1. BiRb2SbTe4 in No. 166: r²SCAN, of the electrons alone, at long wavelengths birefringence Δn 1.239, refr. index 3.268
2. Be2F5Li in No. 20: r²SCAN, of the electrons alone, at long wavelengths birefringence Δn 0.013, refr. index 1.332
3. TiNF in Pbcm: r²SCAN, of the electrons alone, at long wavelengths birefringence Δn 1.215, refr. index 2.872
4. FrLaO2 in No. 122: HSE06, of the electrons alone, at long wavelengths birefringence Δn 0.028, refr. index 1.780
5. HgGaBSe4 in I-4: r²SCAN, of the electrons alone, at long wavelengths birefringence Δn 0.246, refr. index 2.908
6. Br3Cl2LaO4 in No. 2: r²SCAN, of the electrons alone birefringence Δn 1.019, refr. index 2.141
7. GeSnTe2 in No. 160: r²SCAN, of the electrons alone, at long wavelengths birefringence Δn 0.461, refr. index 6.330
8. F7GaRb2 in No. 123: HSE06, of the electrons alone, at long wavelengths birefringence Δn 0.212, refr. index 1.432
9. ZnBeSi2O6 in R-3: r²SCAN, of the electrons alone, at long wavelengths birefringence Δn 0.009, refr. index 1.557
10. TlAgTe in Pnma: r²SCAN, of the electrons alone, at long wavelengths birefringence Δn 0.328, refr. index 3.914
11. Na7O16P5 in No. 1: r²SCAN, of the electrons alone, at long wavelengths birefringence Δn 0.024, refr. index 1.473
12. Br2K4O in No. 139: r²SCAN, of the electrons alone, at long wavelengths birefringence Δn 0.015, refr. index 1.600
13. xenotime YPO4 in I41/amd: HSE06, of the electrons alone, at long wavelengths birefringence Δn 0.099, refr. index 1.734; vs experiment: size of the birefringence 0.095 (xenotime, at 589 nm), refractive index 1.72
14. CdSe4SnTl2 in No. 121: r²SCAN, of the electrons alone, at long wavelengths birefringence Δn 0.121, refr. index 2.913
15. B1 PbTe: r²SCAN, of the electrons alone, at long wavelengths birefringence Δn 0.000, refr. index 4.847; vs experiment: refractive index 5.5 (at 10600 nm, 298 K)
16. HgNbO3 in P-1: r²SCAN, of the electrons alone birefringence Δn 0.431, refr. index 2.382
17. AlCsS4Si in No. 5: r²SCAN, of the electrons alone, at long wavelengths birefringence Δn 0.213, refr. index 1.722
18. B2BaO6Si in No. 148: HSE06, of the electrons alone, at long wavelengths birefringence Δn 0.064, refr. index 1.706
19. TlHgBr3 in P4/mmm: r²SCAN, of the electrons alone birefringence Δn 0.182, refr. index 2.345
20. BiInLi2Te4 in No. 121: r²SCAN, of the electrons alone, at long wavelengths birefringence Δn 0.720, refr. index 3.316
21. K3SbTe3 in No. 198: r²SCAN, of the electrons alone birefringence Δn 0.000, refr. index 2.197
22. C3Cr2N6 in No. 167: PBEsol+U, of the electrons alone, at long wavelengths birefringence Δn 1.391, refr. index 2.703
23. IO3Rb in No. 160: HSE06, of the electrons alone, at long wavelengths birefringence Δn 0.119, refr. index 1.731
24. K2O7Si2Sn in No. 148: r²SCAN, of the electrons alone, at long wavelengths birefringence Δn 0.004, refr. index 1.666